Calculated properties

formula	space group	functional	remark	enthalpy of formation [eV per atom]
orthorhombic Ir$_2$Si	Pnma	r²SCAN+SOC	doubtful: it includes the strain energy of another functional's geometry	-0.46